First-principles data

cubic CO2 (Pa-3, no. 205) by diffusion Monte Carlo on cohesion (with LDA's fixed nodes) => DMC cohesive energy 5.73 eV atom⁻¹
LiGa3GeBiSb (R3m) by r2SCAN+D4 => net magnetic moment μ 0.00 Bohr magnetons per atom